Calculated properties

Crystal, Space group, System, Functional, Remark, Result
bare monoclinic HfO2(001), -, "C atom (bonded to 2 F and C, and to O of the surface) of intact adsorbed hexafluorobutadiene, coverage 0.95 per nm²", PBEsol ΔSCF on r2SCAN+rVV10 geometries, "its lab check passed, but had no case like this; the surface is metastable, as it has a lower form; at best metastable, as a reacted form is lower; a bond of the surface opens; less sure, as electrons probably drifted into a level that the hole pulls down", BE(C 1s) relative to E_vac of the surface prior to adsorption (single-line experimental calibration) 296.47 eV
reaction MoCp(CO)2(NO)* → Mo(CO)2(NO)* + (Cp)* on Mo(110) precovered with 11.4 O per nm², -, 1.75 nm² cell, harmonic transition-state theory on RPBE//rev-vdW-DF2, "the layer has a lower arrangement that the search missed; the layer rearranges into a higher form than its reference, and a lower one may exist; may be too fast, as any rise to the separated fragments isn't counted", "common logarithm of the reaction probability per surface collision from the gas phase at 300 °C, layer blocking not included -37.6"
glassy Ga₂O₃, -, "Ga atom (bonded to 4 O at 1.82 to 1.89 Å), defect-free, quenched sample 6", r2SCAN with semicore states, such values missed their lab check; a learned potential made the glass, ⁷¹Ga quadrupole coupling C_Q (eQV_zz/h) 16.3 MHz
"amorphous mixed oxide of indium, gallium and zinc in the atomic proportions 2:1:2", -, "Zn atom (bonded to 5 O at 1.98 to 2.25 Å), defect-free, quenched sample 6", r2SCAN with semicore states, such values missed their lab check; a learned potential made the glass, ⁶⁷Zn quadrupolar coupling constant C_Q 15.6 MHz
amorphous SiO₂ with 1.4 free OH per nm², -, "reaction Si* + Hacac(g) → Si(acac)* + H* (on O) at a top Si atom (originally bonded to 4 O), 1.45 nm² cell", RPBE//r2SCAN+rVV10, "not checked against measurements; another Si also takes a fifth neighbour, which the equation doesn't show; one patch of a glass that a learned potential made; the site is in a strained three-membered ring; the surface is metastable, as it has a lower form", ΔE_uptake of the ligand -0.57 eV
"orthorhombic antipolar ZrO₂ (space group No. 61, Pbca) containing magnesium on 3.12% and niobium on 6.25% of its cation sites", -, "stress-free, one quasi-random Zr29Nb2MgO64 cell", r2SCAN+rVV10, -, effective coordination of Nb atoms 6.6; average bond length of Nb 2.049 Å; effective coordination of Zr atoms 6.8; average bond length of Zr 2.147 Å; effective coordination of Mg atoms 6.6; average bond length of Mg 2.181 Å
"bare NiSi(010), in the setting Pnma, whose b is the shortest axis", -, "surface Ni atom (bonded to 4 Si, and to C and Pt of the adsorbate; 0.3 Å above the adsorbate-free surface's top heavy atom) beside reacted Pt(MeCp)Me3 (split into C2H6Pt (on Ni and Si), C6H7 (on Ni and Si) and CH3 (on Si)), coverage 0.89 per nm²", PBEsol ΔSCF on r2SCAN+rVV10 geometries, "its lab check passed, but had no case like this; the thin slab distorts; the surface is metastable, as it has a lower form; other products may be lower", Ni 2p3/2 chemical shift referenced to the substrate's own Ni 2p3/2 line -0.81 eV
"single layer SiGeTe₂ of SnS type (upper: Si and Te, lower: Ge and Te)", -, "in a form with the polar displacement turned along the zigzag axis, on the polar form's lattice", GGA-PBEsol, "not checked against measurements; the gap closes, so it's sensitive to the k-mesh", energy measured from that of the polar phase 13.91 meV per 4-atom cell
the aqueous cleavage of the Si-O bond of SiF3-OSi(OH)3 (a cluster model of SiO2) by water, -, "no further explicit waters, etchant at 1 mol/L, associative path", DLPNO-CCSD(T)/CBS//B3LYP-D4 plus ωB97M-V/SMD solvation, this method missed its lab check; the change with temperature is unreliable, log10(k_Eyring/s⁻¹) per bond at 80 °C in pure water -7.0; log10(k_Eyring/s⁻¹) per bond at 160 °C in pure water -4.2
non-crystalline In-Ga oxide of metal composition In:Ga = 1:5, -, "O atom (bonded to 1 In and 2 Ga; 3.45 Å from the defect) at an O vacancy holding one H (charge -1; as H on metal; the missing O was bonded to 1 In and 2 Ga; nearest metals Ga at 1.3 Å, Ga at 2.0 Å, In at 2.2 Å, Ga at 3.5 Å and Ga at 3.6 Å)", r2SCAN meta-GGA, "such values missed their lab check; a learned potential made the glass; metals trap two of the electrons, and in HSE06 such forms are almost never as stable as charge +1", ¹⁷O quadrupole coupling C_Q (eQV_zz/h) 4.49 MHz; asymmetry parameter of the nuclear quadrupole interaction 0.84
chd* → cyclo[CH₂CHCHCHCHCH]* + H* on the (111) facet of Ir precovered with 6.8 Cl per square nanometre, -, "1.03 nm² cell, chd: 1,3-cyclohexadiene", harmonic transition-state theory on rev-vdW-DF2, "this method missed its lab check on clean surfaces' barriers; the barrier may be too high, as the path starts above the reactants' lowest state; the layer rearranges into a higher form than its reference, and a lower one may exist; may be too fast, as any rise to the separated fragments isn't counted", "log10(k_1/s⁻¹), forward step, T = 200 °C 7.5; log10(k_1/s⁻¹), forward step, T = 300 °C 8.5; log10(k_1/s⁻¹), forward step, T = 400 °C 9.2"
aluminum nitride AlN, -, "carbon–sulfur defect pair (C_N–S_N), charge +1, spin 1/2, about Cs symmetry, nucleus: C with 4 Al at 1.94 to 2.03 Å, part of the defect and with the most spin", PBEsol on HSE06 geometries, -, A_iso(¹³C) 31.1 MHz; anisotropic ¹³C HFC A_aniso (A∥ = A_iso + 2A_aniso) 50.2 MHz; Voronoi atomic spin population ρ 0.564 electrons
rhenium cluster (n = 3) on a bare TaN(100) substrate in the distorted cubic phase, -, "lowest form found, unreacted with the surface", RPBE, "the same calculation in r2SCAN+rVV10 missed its lab check; rests on an intact structure that is metastable against reacting with the surface; a soft, vacancy-free slab, unlike the real crystal", binding energy per atom relative to isolated adatoms (positive = bound) 1.01 eV; energy required to detach a single atom from the cluster onto the bare surface as an isolated adatom 1.66 eV; ΔE per atom relative to bulk metal 2.52 eV; mean adsorption energy per atom relative to free atoms (positive = exothermic) 4.52 eV
ordinary Si-Si bond with an additional hydrogen atom close to the interface between SiO₂ and fully relaxed Si₀.₂₅Ge₀.₇₅(001), -, 0.7 Å into the Si0.25Ge0.75 from interface 2, HISS, one site in one model; a metastable level in HSE06; the passivant doesn't stay bonded at the defect; the defect moves or rebonds away from this site; its rebonding leaves an atom further out short of a bond; the same calculation in HSE06 missed its lab check, 0/-1 trap level above the Si₀.₂₅Ge₀.₇₅ valence band edge 0.61 eV
"wurtzite ZnO doped with Sc (12.5% of cation sites), charge-compensated by cation vacancies (6.25% of cation sites)", -, "stress-free, one quasi-random Zn39Sc6O48 cell, single domain", HSE06 hybrid DFT, not checked against measurements, elastic constant C11 180 GPa; elastic constant C12 104 GPa; elastic constant C13 87 GPa; elastic constant C33 151 GPa; elastic constant C44 40 GPa
monoclinic ZrO₂, -, "chlorine–hafnium defect pair (Cl_O–Hf_Zr), charge 0, spin 1/2, on the O site with 3 Zr at a mean 2.09 Å, about C1 symmetry, nucleus: Cl with 1 Hf at 2.42 Å, 2 Zr at 2.44 to 2.59 Å and 3 O at 2.65 to 2.70 Å, part of the defect, 2.44 Å from the atom with the most spin", HSE06 hybrid DFT, -, Voronoi atomic spin population ρ 0.014 electrons; p-projected spin magnetization within the atom's PAW sphere -0.002 electrons; integrated d spin density inside the atomic PAW sphere 0.004 electrons
clean Ge(001)-2×1, -, "band of the antisymmetric Si-Cl stretch of Cl bonded to Si (mixed with the bend of GeH bonded to three Ge; 2 modes per cell) at the reacting site after the step SiH2Cl2(g) → SiHCl2* + H* (at the two atoms of one dimer (bare Ge and bare Ge)), 2.6 nm² cell", GGA-PBEsol, "not checked against measurements; the product may have lower forms; rough, from few k-points", "infrared band strength per cell, summed over the two in-plane axes 810 km/mol"
hydrolytic cleavage of Si(CH₃)₃-OH (model cluster for low-k SiOCH) at its Si–O bond with the aid of H₃PO₄ in aqueous medium, -, "3 further explicit waters, etchant at 1 mol/L, associative path", ωB97M-V/C-PCM//B3LYP-D4, this method missed its lab check, Gibbs free energy barrier at 25 °C (largest rise from the reactants or any preceding minimum) 85.0 kJ mol⁻¹; log10 of the Eyring rate constant per bond (s⁻¹) at 25 °C and 1 M etchant -2.1
C on O's site with added H near the interface of amorphous SiO2 on amorphous InGaZnO4 (model 2), -, 6.6 Å into the amorphous InGaZnO4 from interface 1, TASK, one site in one model; shallow levels aren't counted; the passivant doesn't stay bonded at the defect; includes a wider rearrangement of the stack; its depth differs with its charge, equilibrium charge state for E_F = E_VBM of a-InGaZnO₄ 7 e; charge state of lowest formation energy at the conduction band minimum of amorphous InGaZnO₄ -1 e
the reaction Ni(tmeda)Cl2* + O* → Ni(CH3N(CH3)CH2CHN(CH3)CH3)Cl2* + OH* on Ni(111), -, tmeda: tetramethylethylenediamine, r2SCAN+rVV10//rev-vdW-DF2, "the same calculation in rev-vdW-DF2 missed its lab check; the barrier may be far too high, as the path may not begin at the reactant's lowest pose; only an estimate, as no saddle converged", activation energy relative to the separately adsorbed reactants 1.97 eV
cubic Y2O3, Ia-3, "Ca on Y's site next to Zr on Y's site, charge +1, spin 1/2, on the Y site with 6 O at a mean 2.28 Å and the Y site with 6 O at a mean 2.28 Å, about C1 symmetry, nucleus: O with 3 Y at 2.24 to 2.29 Å and 1 Ca at 2.35 Å, 2.95 Å from the atom with the most spin", DD-PBE0 on HSE06 geometries, -, isotropic part of the ¹⁷O hyperfine tensor -2.64 MHz; anisotropic ¹⁷O hyperfine coupling constant b (A∥ = a + 2b) -4.05 MHz; quadrupolar coupling constant χ of oxygen-17 0.81 MHz; Voronoi atomic spin population ρ 0.022 electrons
the aqueous cleavage of the Si-O bond of Si(CH3)F2-OSiH3 (a cluster model of a low-k organosilicate) by F⁻, -, "3 further explicit waters, etchant at 1 mol/L, associative path", DLPNO-CCSD(T)/CBS//B3LYP-D4 plus ωB97M-V/SMD solvation, this method missed its lab check, "ΔG_RC relative to isolated reactants (T = 25 °C) 30.6 kJ mol⁻¹; ΔG‡(TS1) vs. separated reactants (Si–F formation, 25 °C) 33.9 kJ mol⁻¹; Gibbs energy of the addition intermediate at 25 °C measured from the isolated reactants 16.2 kJ mol⁻¹; Gibbs free energy change from the separated reactants to the product complex at 25 °C 28.9 kJ mol⁻¹"
"hydroxylated α-Al2O3(0001), with 15.3 bridging OH per nm²", -, "C atom (in C4H10AlO; bonded to H, O and 2 C) of the adsorbed product of the step O-H* + AlMe2(OiPr) → O-AlMe(OiPr)* + CH4, coverage 0.73 per nm²", r2SCAN+rVV10, the product may have lower forms, d_min(C–C) 1.52 Å; longest C–C bond 1.53 Å
amorphous TiSi2O6, -, "reaction Si-O + NH3 → Si-NH2 + H-O of one molecule with one Si-O bond, at one 1.6 Å bond picked as typical, with the attacked Si bonded to 4 O, and the leaving O to 1 Si and 2 Ti at angles of 100° and 151° to the bond", PBE0-D3(BJ) on r2SCAN+rVV10 geometries, a learned potential made the glass, calculated supercell bandgap at the Γ point prior to insertion of the molecule 5.79 eV; calculated reactant-state energy gap of the cell at the Gamma point (molecule alongside) 5.58 eV